Calculated properties

[DFT-r2SCAN] RuInO4 [#13]: centroid of the In-projected phonon DOS = 166 cm⁻¹, centroid of the Ru-projected phonon DOS = 267 cm⁻¹, centroid of the O-projected phonon DOS = 447 cm⁻¹